formula & space group & case & theory & remark & result \\
\hline
RbO4I(001) surface & #88 & t_film = 9.7 Å & r2SCAN & - & electron affinity χ 4.65 eV \\
Cu2SnCl6 & #148 & two-dimensional crystal, 2 layers thick & r2SCAN+D3(BJ) & - & electron effective mass 0.46 m_0 \\
AgInBi(100) surface & #71 & t_film = 8.3 Å & HSE06 & - & calculated bandgap 0.00 eV \\
SrRh2Sn2(100) surface & #139 & t_film = 6.6 Å & rev-vdW-DF2 & - & N(E) within ~0.2 eV of E_F 0.643 states/eV per atom \\
stannite-type Cu2CoGeS4 & - & Al substitutional on Ge, sublattice concentration 1/4 & r2SCAN+rVV10 & not the ground state; doubtful: the moment doesn't fit the electron count, so bands are partly filled on this k-mesh & total magnetic moment per cell 11.93 μ_B; maximum atom-resolved spin moment 2.331 μ_B \\
Mg3Zn9Al2 & Immm & (010) surface, 9.5 Å film & HSE12s & - & calculated bandgap 0.00 eV \\
Pt5Ni3Si8 & Pm & neutral Si vacancy (site 7 of 8), 32-atom cell & r2SCAN+SOC & - & N(E) within ~0.4 eV of E_F 0.254 states/eV per atom \\
V3Al & #123 & Ta substitutional on vanadium (9-fold site), with 16.7% tantalum & HSE06 & - & N(E) within ~0.4 eV of E_F 0.514 states/eV per atom \\
Y2Au2Bi & #127 & - & PBEsol & - & N(E) within ~0.2 eV of E_F 0.569 states/eV per atom \\
Fe2Co & #139 & neutral Co on the Fe site, 27-atom supercell & r2SCAN & - & average outward breathing displacement of the defect's nearest neighbours -0.010 Å; greatest distance moved by any host atom 0.011 Å \\
PdCoSb4 & #14 & - & rVV10 & - & N(E) within ~0.4 eV of E_F 0.545 states/eV per atom \\
Mo3RuC2N2 & #164 & Mn substitutional on Mo (next to 3 C and 3 N), sublattice concentration 1/12 & PBEsol & - & N(E) within ~0.4 eV of E_F 0.545 states/eV per atom \\